Sc2Fe2O7 [Fd-3m] was studied in r²SCAN+U, where its wavelength (dip in reflectance) equals 740 nm and its reflectance (dip in reflectance) equals 14 %.
Within r2SCAN, InNb3 [Pm-3n] is found to have a wavelength (dip in reflectance) of 510 nm and a reflectance (dip in reflectance) of 53 %.
Zr2PSe2 [R-3m] was studied in r²SCAN+rVV10, where its wavelength (dip in reflectance) equals 530 nm and its reflectance (dip in reflectance) equals 30 %.
CuCoTiHf [F-43m] was studied in r2SCAN, where its wavelength (dip in reflectance) equals 460 nm and its reflectance (dip in reflectance) equals 35 %.
Within r2SCAN, Sc2CSe [P63/mmc] is found to have a wavelength (dip in reflectance) of 400 nm and a reflectance (dip in reflectance) of 28 %.
Within r2SCAN, fluorite-type copper dialuminide is found to have a wavelength (dip in reflectance) of 620 nm and a reflectance (dip in reflectance) of 23 %.
Within r2SCAN, KPt4B4 [I4/m] is found to have a wavelength (dip in reflectance) of 620 nm and a reflectance (dip in reflectance) of 43 %.
Within r2SCAN, Al2Zn5Ag [Pbam] is found to have a wavelength (dip in reflectance) of 480 nm and a reflectance (dip in reflectance) of 72 %.
Within r2SCAN, NiSc2P [Amm2] is found to have a wavelength (dip in reflectance) of 570 nm and a reflectance (dip in reflectance) of 47 %.
Within r2SCAN, Zn2AuSc [F-43m] is found to have a wavelength (dip in reflectance) of 500 nm and a reflectance (dip in reflectance) of 41 %.
Within r2SCAN, Zr2CuAl8 [P4/mmm] is found to have a wavelength (dip in reflectance) of 530 nm and a reflectance (dip in reflectance) of 50 %.
Within r2SCAN, SnNi2Mg [P63/mmc] is found to have a wavelength (dip in reflectance) of 440 nm and a reflectance (dip in reflectance) of 37 %.
ZnCu2Ni [I-4m2] was studied in r2SCAN, where its wavelength (dip in reflectance) equals 690 nm and its reflectance (dip in reflectance) equals 62 %.
Within r2SCAN, Ga2Au5Ba2 [P4/mmm] is found to have a wavelength (dip in reflectance) of 480 nm and a reflectance (dip in reflectance) of 43 %.
Within r2SCAN, CrMnGa [I4mm] is found to have a wavelength (dip in reflectance) of 440 nm and a reflectance (dip in reflectance) of 45 %.
Within r2SCAN, ZrNbGe [P4/nmm] is found to have a wavelength (dip in reflectance) of 600 nm and a reflectance (dip in reflectance) of 49 %.
Ga2Mg2CaBa [P-3m1] was studied in r2SCAN, where its wavelength (dip in reflectance) equals 550 nm and its reflectance (dip in reflectance) equals 46 %.
Within r2SCAN, V2ZrB2 [I4/mmm] is found to have a wavelength (dip in reflectance) of 660 nm and a reflectance (dip in reflectance) of 50 %.
Within r2SCAN, MnYGe3 [P63/mmc] is found to have a wavelength (dip in reflectance) of 490 nm and a reflectance (dip in reflectance) of 51 %.
Within r2SCAN, BaMg2Sn2 [I4/mmm] is found to have a wavelength (dip in reflectance) of 390 nm and a reflectance (dip in reflectance) of 49 %.
Within r²SCAN+rVV10, Sc2K2Sb2S [I4/mmm] is found to have a wavelength (dip in reflectance) of 670 nm and a reflectance (dip in reflectance) of 30 %.
InPt2Sr2 [Immm] was studied in r2SCAN, where its wavelength (dip in reflectance) equals 460 nm and its reflectance (dip in reflectance) equals 37 %.
In2MgCa2 [C2/m] was studied in r2SCAN, where its wavelength (dip in reflectance) equals 430 nm and its reflectance (dip in reflectance) equals 47 %.
Within r2SCAN, Ca4PtN [C2/c] is found to have a wavelength (dip in reflectance) of 450 nm and a reflectance (dip in reflectance) of 25 %.